rVV10 gives an isolated sheet of NbCo2Te3 (P21/m) (1 layer) (remark: doubtful: differences from other cells or methods may come from unequal k-meshes, smearings or other settings) a spin polarisation of the electronic states near the Fermi level of -41.90 %. LDA predicts that CoNi2Cu (P4/mmm) has an electronic density of states near the Fermi level (within about 0.2 eV) of 0.825 states/eV per atom, a mean Fermi velocity ⟨vF⟩ of 3.343 10⁵ m/s, a spin polarisation of the electronic states near the Fermi level of -55.48 % and a highest spin moment of any atom of 1.558 Bohr magnetons. PBEsol predicts that a (110)-oriented surface of Sr2OTe (Cmcm) (12.2 Å film) has an EA of 2.6 eV. PBEsol gives a neutral bismuth-on-gold antisite in Cs2AuBi (Cmcm) (32-atom cell) a mean outward relaxation of the nearest neighbours around the defect of -0.026 angstrom and a max. displacement of host atoms of 0.878 angstrom. PBEsol predicts that Co4PtAl5 (P4/mmm) has a volume of 12 Å3/atom. PBEsol predicts that the (010) surface of Ti5Nb (Amm2) (6.5 Å film) has a surface energy σ of 2.0 J m-2. PET-OMat-S (machine-learned potential) gives In5N3P2 (R3m) an elastic tensor component C44 of 30.62 GPa, a polycrystalline Poisson's ratio ν (Hill average) of 0.314, a Vickers hardness (empirical model) of 5.305 GPa, a longitudinal sound speed in the polycrystalline material of 4.782 km/s, an aggregate shear-wave velocity VS of 2.490 km/s and a θD from elastic constants of 306.2 K. PBEsol gives Ca substituting for Ba (14-fold site) in Ba3Ag2 (R-3) (1 in 18) an electronic density of states near the Fermi level (within about 0.4 eV) of 0.955 states/eV per atom. HISS predicts that a film with its surfaces parallel to the (100) planes of Na4InBr5 (about 14 Å thick ({310} on the underlying cubic axes), with Li for the outermost Na) has a calculated minimum direct energy gap of 3.208 eV. r2SCAN gives yttrium replacing strontium in BaSr2AlO4F (I4/mcm) (1 in 8) a ΔE_sub of 1.6 eV. HSE06 predicts that Ni substituting for Pt in Y2Pt2Sn (P4/mbm) (1 in 12) has a ΔE_sub of 1.6 eV. EAM (force field) predicts that TiAu2Al (Fm-3m) has a volume of 18 Å3/atom.